Computed values

CsAlO₂ (cesium aluminate) in Fd-3m was studied in DFT-r2SCAN, where its magnetic moment per atom equals 0.00 Bohr magnetons per atom.